## *CH<sub>3</sub>CH(CH<sub>3</sub>)O → *CH<sub>3</sub>C(CH<sub>3</sub>)O + *H over Rh(111)
harmonic transition-state theory on r²SCAN+rVV10//rev-vdW-DF2 results
remark: the same calculation in rev-vdW-DF2 missed its lab check on barriers; the slab's lower magnetic state isn't used
lg(k<sub>fwd</sub>/s⁻¹) at 200 °C: 8.1
lg(k<sub>fwd</sub>/s⁻¹) at 300 °C: 8.9
lg(k<sub>fwd</sub>/s⁻¹) at 400 °C: 9.5
lg(k<sub>rev</sub>/s⁻¹) at 300 °C, site-normalised, unit coverages: 6.5

## *SiI<sub>3</sub> → *SiI<sub>2</sub> + *I over Mo(321)
harmonic transition-state theory on RPBE//rev-vdW-DF2 results
remark: a reactant or product has no intact minimum; further bonds break past the saddle
lg(k<sub>fwd</sub>/s⁻¹) at 200 °C: 11.9
lg(k<sub>fwd</sub>/s⁻¹) at 300 °C: 11.9
lg(k<sub>fwd</sub>/s⁻¹) at 400 °C: 12.0

## *Ru(CH<sub>3</sub>) → *Ru(CH<sub>2</sub>) + *H over Ru(0001)
harmonic transition-state theory on r²SCAN+rVV10//rev-vdW-DF2 results
remark: the same calculation in rev-vdW-DF2 missed its lab check on barriers
lg(k<sub>fwd</sub>/s⁻¹) at 200 °C: 7.5
lg(k<sub>fwd</sub>/s⁻¹) at 300 °C: 8.2
lg(k<sub>fwd</sub>/s⁻¹) at 400 °C: 8.7
lg(k<sub>rev</sub>/s⁻¹) at 300 °C, site-normalised, unit coverages: 7.5

## N(CH<sub>3</sub>)<sub>2</sub>_ad → CH<sub>3</sub>NCH<sub>2</sub>_ad + H_ad on IrSi (011) (Si-terminated, axes b < a < c)
harmonic transition-state theory on optB88-vdW//rev-vdW-DF2 results
remark: the same calculation in rev-vdW-DF2 missed its lab check on barriers
lg(k<sub>fwd</sub>/s⁻¹) at 200 °C: 5.6
lg(k<sub>fwd</sub>/s⁻¹) at 300 °C: 6.7
lg(k<sub>fwd</sub>/s⁻¹) at 400 °C: 7.5
lg(k<sub>rev</sub>/s⁻¹) at 300 °C, site-normalised, unit coverages: 10.5

## elementary step cyclo[CCCHCHCHCH]_ads → cyclo[CCCCHCHCH]_ads + H_ads at the Al-terminated Al<sub>3</sub>Ti(110) surface
harmonic transition-state theory on r²SCAN+rVV10//rev-vdW-DF2 results
remark: the same calculation in rev-vdW-DF2 missed its lab check on barriers
lg(k<sub>fwd</sub>/s⁻¹) at 200 °C: -2.8
lg(k<sub>fwd</sub>/s⁻¹) at 300 °C: 0.0
lg(k<sub>fwd</sub>/s⁻¹) at 400 °C: 1.9
lg(k<sub>rev</sub>/s⁻¹) at 300 °C, site-normalised, unit coverages: 3.1

## CH<sub>3</sub>CCH* → CH<sub>3</sub>CC* + H* on Al/Co-terminated CoAl(110)
harmonic transition-state theory on r²SCAN+rVV10//rev-vdW-DF2 results
remark: the same calculation in rev-vdW-DF2 missed its lab check on barriers; the slab's lower magnetic state isn't used
lg(k<sub>fwd</sub>/s⁻¹) at 200 °C: 3.9
lg(k<sub>fwd</sub>/s⁻¹) at 300 °C: 5.7
lg(k<sub>fwd</sub>/s⁻¹) at 400 °C: 7.0
lg(k<sub>rev</sub>/s⁻¹) at 300 °C, site-normalised, unit coverages: 5.0
log10 of the reaction probability per incident gas molecule at 300 °C: 0.0

## decomposition of SiClF<sub>3</sub>* into SiClF<sub>2</sub>* and F* over Si/Ti-terminated TiSi<sub>2</sub>(131) in the C54 phase (lattice constants ordered a < b < c)
harmonic transition-state theory on RPBE//rev-vdW-DF2 results
remark: DFT didn't follow the whole path
lg(k<sub>fwd</sub>/s⁻¹) at 200 °C: 7.8
lg(k<sub>fwd</sub>/s⁻¹) at 300 °C: 8.6
lg(k<sub>fwd</sub>/s⁻¹) at 400 °C: 9.1
lg(k<sub>rev</sub>/s⁻¹) at 300 °C, site-normalised, unit coverages: -4.8
log10 of the reaction probability per incident gas molecule at 300 °C: -7.7

## reaction Ni(CH2CHCH2)(Cp)* → Ni(Cp)* + CH2CHCH2* on Ni/Si-terminated NiSi(111)
harmonic transition-state theory on rev-vdW-DF2 results
remark: this method missed its lab check on barriers
lg(k<sub>fwd</sub>/s⁻¹) at 200 °C: 8.7
lg(k<sub>fwd</sub>/s⁻¹) at 300 °C: 9.6
lg(k<sub>fwd</sub>/s⁻¹) at 400 °C: 10.2
lg(k<sub>rev</sub>/s⁻¹) at 300 °C, site-normalised, unit coverages: -13.0
log10 of the reaction probability per incident gas molecule at 300 °C: 0.0

## dissociation of adsorbed Ta(NH<sub>3</sub>)F<sub>5</sub> to adsorbed TaF<sub>5</sub> and NH<sub>3</sub> on N-terminated ε-TaN(10-11)
harmonic transition-state theory on RPBE//rev-vdW-DF2 results
remark: the barrier may be far too high, as the path may not begin at the reactant's lowest pose
lg(k<sub>fwd</sub>/s⁻¹) at 200 °C: 2.3
lg(k<sub>fwd</sub>/s⁻¹) at 300 °C: 4.4
lg(k<sub>fwd</sub>/s⁻¹) at 400 °C: 5.8
lg(k<sub>rev</sub>/s⁻¹) at 300 °C, site-normalised, unit coverages: -0.9

## reaction Ir(MeCp)(chd)* + O* → Ir(MeCp)* + cyclo[CH(O)CHCH2CH2CHCH]* on Ir(111) precovered with 7.4 O per nm², 1.61 nm² cell, chd: 1,3-cyclohexadiene
harmonic transition-state theory on r²SCAN+rVV10//rev-vdW-DF2 results
remark: the same calculation in rev-vdW-DF2 missed its lab check on clean surfaces' barriers; an adsorbed state may be short-lived; the path may rise further; only an estimate, as no saddle converged; may be too fast, as any rise to the separated fragments isn't counted
log10 of the forward rate constant in s⁻¹ at 200 °C, per site at unit coverages: -1.4
log10 of the forward rate constant in s⁻¹ at 300 °C, per site at unit coverages: 1.1
log10 of the forward rate constant in s⁻¹ at 400 °C, per site at unit coverages: 2.9

## surface reaction TiI4(ads) + H(ads) → TiI3(ads) + HI(ads) on N/Ti-terminated TiN(100)
harmonic transition-state theory on RPBE//rev-vdW-DF2 results
remark: an adsorbed state has a lower form, perhaps behind a barrier; a lower path, on which other bonds change too, may exist; DFT didn't follow the whole path
log10 of the forward rate constant in s⁻¹ at 200 °C, per site at unit coverages: 5.0
log10 of the forward rate constant in s⁻¹ at 300 °C, per site at unit coverages: 6.2
log10 of the forward rate constant in s⁻¹ at 400 °C, per site at unit coverages: 7.0

## the reaction Ta(CH3)3Cl2* + Al* → Ta(CH3)3Cl* + AlCl* on Al-terminated Al3Ta(110)
harmonic transition-state theory on r²SCAN+rVV10//rev-vdW-DF2 results
remark: the same calculation in rev-vdW-DF2 missed its lab check on barriers; an adsorbed state has a lower form, perhaps behind a barrier; the path may rise further; only an estimate, as no saddle converged
log10 of the forward rate constant in s⁻¹ at 200 °C, per site at unit coverages: 9.0
log10 of the forward rate constant in s⁻¹ at 300 °C, per site at unit coverages: 9.3
log10 of the forward rate constant in s⁻¹ at 400 °C, per site at unit coverages: 9.6

## reaction Al(CH3CH(CH2)CH3)(Me-amd)* → Al(CH3CH(CH2)CH3)* + Me-amd* on Al-terminated θ-CuAl2(001), Me-amd: N,N'-dimethylacetamidinate
harmonic transition-state theory on r²SCAN+rVV10//rev-vdW-DF2 results
remark: the same calculation in rev-vdW-DF2 missed its lab check on barriers; the saddle has no imaginary mode on a rigid slab; DFT didn't follow the whole path
lg(k<sub>fwd</sub>/s⁻¹) at 200 °C: 1.3
lg(k<sub>fwd</sub>/s⁻¹) at 300 °C: 3.4
lg(k<sub>fwd</sub>/s⁻¹) at 400 °C: 4.8
lg(k<sub>rev</sub>/s⁻¹) at 300 °C, site-normalised, unit coverages: 5.1

## Ti–Br bond scission in TiBr* to give Ti* and Br* on Al-terminated γ-TiAl(110)
harmonic transition-state theory on rev-vdW-DF2 results
remark: this method missed its lab check on barriers
lg(k<sub>fwd</sub>/s⁻¹) at 200 °C: 2.6
lg(k<sub>fwd</sub>/s⁻¹) at 300 °C: 4.3
lg(k<sub>fwd</sub>/s⁻¹) at 400 °C: 5.5
lg(k<sub>rev</sub>/s⁻¹) at 300 °C, site-normalised, unit coverages: 11.9

## the reaction SiH2OC(CH3)(CHC(CH3)(O))* → acac* + SiH2* on Co(0001), acac: acetylacetonate
harmonic transition-state theory on RPBE//rev-vdW-DF2 results
remark: the saddle has no imaginary mode on a rigid slab; the barrier may be far too high, as the path may not begin at the reactant's lowest pose
lg(k<sub>fwd</sub>/s⁻¹) at 200 °C: 3.8
lg(k<sub>fwd</sub>/s⁻¹) at 300 °C: 5.4
lg(k<sub>fwd</sub>/s⁻¹) at 400 °C: 6.5
lg(k<sub>rev</sub>/s⁻¹) at 300 °C, site-normalised, unit coverages: 7.3

## CH<sub>3</sub>NH<sub>2</sub>(ad) → CH<sub>2</sub>NH<sub>2</sub>(ad) + H(ad) on β-Mo<sub>2</sub>N(001) (Mo/N-terminated)
harmonic transition-state theory on r²SCAN+rVV10//rev-vdW-DF2 results
remark: the same calculation in rev-vdW-DF2 missed its lab check on barriers
lg(k<sub>fwd</sub>/s⁻¹) at 200 °C: 4.5
lg(k<sub>fwd</sub>/s⁻¹) at 300 °C: 5.8
lg(k<sub>fwd</sub>/s⁻¹) at 400 °C: 6.7
log10 of the reaction probability per incident gas molecule at 300 °C: 0.0